Calculated properties

ωB97M-V/SMD//B3LYP-D4 gives the first transition state in the aqueous cleavage of the Si-O bond of Si(CH3)F2-OSiH3 (a cluster model of a low-k organosilicate) by HF2⁻ (3 further explicit waters, etchant at 1 mol/L, associative path; at this point: Si-F forms) a Si-O Wiberg bond order (bond to the leaving group) of 0.73, an intrinsic atomic orbital charge on the central Si of 1.91 e, an intrinsic atomic orbital charge on the leaving O of -1.00 e and a Si-F Wiberg bond order (forming bond) of 0.17.

HSE06 + one-dimensional multiphonon theory gives a pair made of a Ge atom occupying a Si lattice site and interstitial Na in α-quartz O2Si (P3_221, no. 154) (total magnetic moment 1 μB for q = 0 and 0 μB for q = -1, metastable configuration at q = -1) (remark: one charge is never the lowest (negative U); such values missed their lab check badly, and real capture can be far faster) a direct multiphonon capture cross-section at 300 K (electron capture at charge 0) of 2e-14 cm², a direct multiphonon capture cross-section at 150 K (electron capture at charge 0) of 2.3e-14 cm², a direct multiphonon capture cross-section at 450 K (electron capture at charge 0) of 2e-14 cm², a direct multiphonon capture coefficient at 300 K (electron capture at charge 0) of 3.3e-07 cm³/s and an activation energy of the capture cross-section near 300 K (electron capture at charge 0) of 0.00 eV.

r2SCAN predicts that an O atom (bonded to 4 Zn at 1.88 to 2.03 Å) in amorphous In-Zn oxide (In:Zn = 1:5) (defect-free, quenched sample 4) (remark: such values missed their lab check; a learned potential made the glass) has a quadrupole coupling C_Q of ¹⁷O of -1.51 MHz and a field-gradient asymmetry η of 0.71.

HSE06 predicts that a Ce atom occupying an Al lattice site in Al7InN8 (Cm, no. 8) (ordered alloy, Wyckoff position 2a, coordinated by 4 N at an average distance of 1.91 Å) (remark: not checked against measurements) has a zero phonon line (electron capture at charge +1) of 2.29 eV, a relaxation energy (electron capture at charge +1) of 0.73 eV, a mean phonon energy (electron capture at charge +1) of 81 meV, a lower bound on the Huang Rhys factor (electron capture at charge +1) of 9.0, a classical barrier to nonradiative capture (electron capture at charge +1) of 0.82 eV and an emission peak if radiative (electron capture at charge +1) of 1.55 eV.

r2SCAN gives a pair made of a Be atom occupying a Ga lattice site and a vacant As site in zinc-blende AsGa (F-43m, no. 216) (overall spin moment 0 μB when the defect charge is +2, 1 μB when it is +1) (remark: one charge is never the lowest (negative U)) a mass-weighted displacement ΔQ between the charge states (+2/+1) of 5.11 amu^½ Å and a largest displacement of an atom between the charge states (+2/+1) of 0.34 Å.

r2SCAN with half a core hole predicts that an O atom (neighbours Zn at 1.98 Å (which has 4 O), Zn at 2.06 Å (5 O), In at 2.10 Å (5 O), In at 2.16 Å (5 O)) in amorphous InGaZnO4 of low density (4.75 g/cm³) (defect-free, quenched sample 6, 1 eV broadening, energy scale calibrated to ZnO's measured peak) (remark: not checked against measurements; a learned potential made the glass) has a peak cross-section of the O K-edge absorption (1st of 3 peaks) of 1.03 Mb, a peak cross-section of the O K-edge absorption (2nd of 3 peaks) of 0.82 Mb and a peak cross-section of the O K-edge absorption (3rd of 3 peaks) of 0.76 Mb.

r2SCAN gives an ordered alloy formed by replacing 1 out of every 16 Ge atoms with P in Ge (Fd-3m, no. 227) (charge-neutral Ge15P cell with F-43m symmetry, sheared on the (111) plane in the [11-2] direction, remaining stresses relaxed to zero) a strain energy (at 1.4% shear strain) of 0.4 meV/atom, a strain energy (at 3.5% shear strain) of 2.3 meV/atom, a strain energy (at 7% shear strain) of 8.7 meV/atom, a strain energy (at 10.5% shear strain) of 19.1 meV/atom, a strain energy (at 14% shear strain) of 33.7 meV/atom and a strain energy (at 17.5% shear strain) of 52.5 meV/atom.

PBEsol ΔSCF on r2SCAN+rVV10 geometries gives a surface Hf atom (bonded to 6 O, and to Cl of the adsorbate; 1.2 Å below the adsorbate-free surface's top heavy atom) beside intact adsorbed TaCl5 on clean m-HfO2(001) (surface concentration Γ = 0.95 nm⁻²) (remark: its lab check passed, but had no case like this; the surface is metastable, as it has a lower form; its calibration, in a metal, may not carry over; at best metastable, as a reacted form is lower; less sure for a transition metal in a compound) a core-level Hf 4f7/2 binding energy (from the vacuum level of the adsorbate-free surface, calibrated to one measured line) of 22.04 eV.

binary-encounter-Bethe (BEB) theory on G0W0 levels//ωB97X-D3(BJ) gives gaseous SnF2Br2 (name: dibromodifluorotin) (remark: not checked against measurements) a total electron-impact ionization cross section at 12 eV of 0.0180 Å², a total electron-impact ionization cross section at 15 eV of 1.40 Å², a total electron-impact ionization cross section at 20 eV of 4.39 Å², a total electron-impact ionization cross section at 30 eV of 8.55 Å², a total electron-impact ionization cross section at 50 eV of 12.0 Å² and a total electron-impact ionization cross section at 70 eV of 12.8 Å².

HSE06 on r2SCAN geometries predicts that an O atom (bonded to 1 In and 3 Zn; 3.03 Å from the defect) at two interstitial H from a split H2 (charge 0; as one H on metal and a hydroxyl; the metals nearest to either H are Zn at 1.6 Å, Zn at 2.4 Å, Zn at 2.4 Å, Zn at 2.5 Å and In at 2.6 Å) in amorphous InZnO_x (In/Zn = 1/2) (remark: such values missed their lab check; a learned potential made the glass) has a quadrupole coupling C_Q of ¹⁷O of -1.11 MHz.

r2SCAN+rVV10 gives an antiparallel bilayer of CdI2-type ZnCl2 on HfS2 midway between AbC AcB and AbC BaC stacking (stacking order: bottom → top, anions: uppercase, in-plane lattices: strained to match) (remark: not checked against measurements) an energy relative to AbC AcB stacking of 14.80 meV per unit cell, an interlayer spacing between the facing atomic planes of 3.195 Å and an electrostatic potential step (vacuum above minus below) of 70.2 mV.

r2SCAN+rVV10//rev-vdW-DF2 predicts that N2_ad on the CoAl(110) facet terminated by both Al and Co and already bearing Al(CH3) at a surface density of 5.5 nm⁻² (in-plane cell area 0.91 nm²) (remark: the same calculation in rev-vdW-DF2 missed its lab check on clean surfaces; the slab's lower magnetic state isn't used) has an adsorption energy (negative if bound) of -1.08 eV and a change in adsorption energy from the clean surface (positive if weaker) of -0.02 eV.

HSE06 on r2SCAN geometries predicts that an extra Au atom in hydrogenated amorphous silicon nitride (SiN:H) with 20% H (charge -1, Fermi level at mid-gap, mean over cells' lowest sites) (remark: not checked against measurements; the glass is a bond-switching model) has a solution energy (against a free Au atom) of -1.24 eV.

ωB97M-V//r2SCAN+rVV10 predicts that the reaction H2O(g) → OH* + H* (dissociative adsorption; OH goes to the In atom and H to the P atom) at two bonded surface atoms (bare In and bare P) on clean InP(111)A-(2×2) surface (A = 1.80 nm² per surface cell) (remark: not checked against measurements) has an adsorption energy before reaction (negative if bound) of -0.53 eV and a reaction energy (from the separated reactants to the product) of -0.30 eV.

r2SCAN predicts that a pair made of a Nb atom occupying a W lattice site and an O atom occupying a Se lattice site in 2H-Se2W (2H polytype, at the measured lattice, charge -1, Cs symmetry, local vibrational mode: the 5th highest of 5, mostly of atoms other than the defect's O, in a phonon gap) (remark: its lab check passed, but had no case like this) has a harmonic wavenumber of 170 cm-1.

G0W0@ωB97X-D3(BJ)//ωB97X-D3(BJ) gives gaseous Ta(OEt)4 (name: tetraethoxotantalum) (remark: not checked against measurements) a binding energy of occupied level 19 (counted from the highest, with levels of like energy grouped) of 30.3 eV.

r2SCAN molecular dynamics predicts that the recoil ejection of N from the surface of GaN(0001) carrying 3 Cl per 4 outermost Ga (N knocked outward at 0° to the surface normal, starting 2.76 Å below the highest atom, 4 N-Ga bonds to the substrate, 1.05 nm² supercell at 0 K) (remark: not checked against measurements; it probably has to squeeze past another atom) has a threshold recoil energy of 12.1 eV and a ratio of the threshold recoil energy to the frozen-atom removal energy of 1.40.

PBE0-D3(BJ) on r2SCAN+rVV10 geometries predicts that the reaction As-Se + HCl → As-Cl + H-Se of one molecule with one As-Se bond in As2Se3 with an amorphous structure (one bond selected for low E_TS, r = 2.42 Å, CN(attacked As) = 3 Se, CN(leaving Se) = 2 As, θ(As–Se–As) = 105°) (remark: a learned potential made the glass) has a theoretical gap of the cell at Γ (before the molecule comes) of 2.40 eV and a theoretical gap of the cell at Γ (with the molecule beside it, before it reacts) of 2.38 eV.

rev-vdW-DF2 predicts that the band of the rock of CH3 bonded to N (the 2nd highest in wavenumber of 4 such; one mode per cell) at the reacting site after the step N-H* + Hf(NMe2)4 → N-Hf(NMe2)3* + HNMe2 on NH2/NH-terminated amorphous Si3N4 (4.3 NH2/nm², 4.3 NH/nm²) (in-plane cell area of 1.2 nm²) (remark: not checked against measurements; one small patch, and a learned potential made the glass; the product may have lower forms) has an infrared intensity (per cell, field normal to the surface) of 0.4 km/mol.

PBEsol ΔSCF on r2SCAN+rVV10 geometries predicts that an N atom (in C6H18HfN3; bonded to 2 C and Hf; one of 2 alike) of the adsorbed product of the step Hf(NMe2)4 → Hf(NMe2)3* + NMe2* on O-covered W(110) (0.50 ML, threefold sites, 2×1) (surface concentration Γ = 0.88 nm⁻²) (remark: its lab check passed, but had no case like this; the product may have lower forms; the hole is probably overscreened in this small cell) has a core-level N 1s binding energy (from the Fermi level, calibrated to one measured line) of 398.17 eV.

PBEsol gives the band of the symmetric Ru-C stretch of CH bonded to two C and Ru (one mode per cell) at the reacting site after the step RuCp2 → Ru(C5H5)* + C5H5* on Ir(111) surface with a (2×2) overlayer of O in fcc hollows at 0.25 ML coverage (in-plane cell area of 1.0 nm²) (remark: not checked against measurements; the product may have lower forms) an infrared intensity (per cell, field normal to the surface) of 2.9 km/mol.

r2SCAN+rVV10 gives an N atom (bonded to N, and to Ti of the surface) of intact adsorbed N2O on bare, unpassivated (101) surface of the anatase polymorph of TiO2 (surface concentration Γ = 0.86 nm⁻²) a bond length N-N of 1.13 Å, a bond length N-Ti (to the surface) of 2.50 Å and a height above the adsorbate-free surface's top heavy atom of 1.4 Å.

rev-vdW-DF2 on r2SCAN+rVV10 geometries predicts that the reaction Sn-O + H2O → Sn-OH + H-O of one molecule with one Sn-O bond in SnO2 with an amorphous structure (one bond selected for low E_TS, r = 1.93 Å, CN(attacked Sn) = 5 O, CN(leaving O) = 2 Sn, θ(Sn–O–Sn) = 128°) (remark: barely checked against measurements; a learned potential made the glass; probably about 0.2 eV too low, to judge by coupled cluster on molecules; the search is unsure in glasses with a metal; the attacked bond doesn't fully break) has a transition-state energy (relative to the free gas and the empty glass) of -0.19 eV.

r2SCAN+rVV10//rev-vdW-DF2 predicts that splitting of surface-bound SiI3OC(CH3)(CHC(CH3)(O)) into acac* and SiI3* on the Co/Si-terminated (110) facet of CoSi2 (acac: acetylacetonate) (remark: the same calculation in rev-vdW-DF2 missed its lab check; a lower, chelated state may have been missed; a lower path, on which other bonds change too, may exist) has an activation barrier from the adsorbed reactant of 0.82 eV.

r2SCAN on r2SCAN+rVV10 geometries gives a surface Zn atom (bonded to 3 O, and to O of the adsorbate; 1.5 Å below the adsorbate-free surface's top heavy atom) beside the adsorbed product of the step O-ZnMe* + H2O → O-Zn(OH)* + CH4 (earlier: ZnMe2 binds at O-H and loses Me as CH4) on hydroxylated wurtzite ZnO(0001), with 5.6 bridging OH per nm² (coverage 0.92 per nm²) (remark: the slab has an unscreened polarization field; the product may have lower forms) a Bader charge of Zn (ground state) of 1.26 e and a Bader charge of Zn (with the core hole, counting its charge) of 1.86 e.

r2SCAN on HSE06 geometries predicts that Hf on Al's site next to Y on Al's site in wurtzite AlN (P63mc) (charge -1, spin 1, about Cs symmetry, nucleus: Al with 4 N at 1.82 to 1.90 Å, 5.47 Å from the atom with the most spin, mean of 2 alike) (remark: the sign means little, as η is near 1) has a quadrupole coupling eQVzz/h of ²⁷Al of -4.23 MHz.

PBE0-D3(BJ)/SMD//B3LYP-D4 gives the oxidation of the Ga–As bond in the GaAs cluster model GaCl2(H2O)-AsH2 by Br2 in aqueous solution (extra explicit H2O: 3, etchant: 1 mol/L, reaction type: multistep oxidation) (remark: this method missed its lab check; in ωB97M-V/SMD it lies below a neighboring minimum, so is no barrier from that side; includes the metal's uptake of water; the metal may hold too few waters) a Gibbs energy of the second transition state relative to the separated reactants (Ga-As breaks, 25 °C) of -153.8 kJ/mol.

ωB97X-D3(BJ) predicts that the reaction of Sn(CH3)4 with HCOOH to form Sn(HCOO)(CH3)3 and CH4 in the gas phase has an activation entropy at 298 K and 1 bar (from separated reactants, singlet path) of -163.8 J/(mol K) and a zero-point contribution to the activation enthalpy (from separated reactants, singlet path) of -5.6 kJ/mol.

PBEsol on r2SCAN geometries predicts that Pd migration by the interstitial mechanism in Ti2N (P42/mnm) (remark: not checked against measurements) has a migration barrier (along [001]) of 0.56 eV, a migration barrier (in all three dimensions) of 2.52 eV and a solution energy at the highest saddle (against bulk Pd) of 4.28 eV.

r2SCAN+rVV10 predicts that a C atom (bonded to H and 2 C; 2.4 Å above the adsorbate-free surface's top heavy atom; one of 2 alike) of intact adsorbed pyridine on hydroxylated α-Al2O3(1-102), with 4.1 terminal OH and 4.1 bridging OH per nm² (coverage 0.82 per nm²) has a bond length C-H of 1.08 Å, a shortest bond length C-C of 1.38 Å and a longest bond length C-C of 1.39 Å.

ωB97X-D3(BJ) predicts that the gas-phase silylation Mo(CH2CHCH2)4 + Si2H6 → Mo(CH2CHCH2)3(SiH3) + SiH3CH2CHCH2 has a Mo-C distance (reacting bond in the first reactant) of 2.29 Å, a Mo-C Mayer bond order (reacting bond in the first reactant) of 1.93, a Hirshfeld charge on the Mo in the first reactant of 0.48 e, a Si-Si distance (reacting bond in the second reactant) of 2.33 Å, a Si-Si Mayer bond order (reacting bond in the second reactant) of 0.95 and a Hirshfeld charge on the Si at the reaction site in the second reactant of 0.2 e.

B3LYP-D4/C-PCM gives the third intermediate in the aqueous cleavage of the Si-O bond of SiF3-OAl(OH)3⁻ (a cluster model of a silicate of Al) by water (3 further explicit waters, in pure water, associative path; at this point: adduct) a Si-O distance (bond to the leaving group) of 1.709 Å.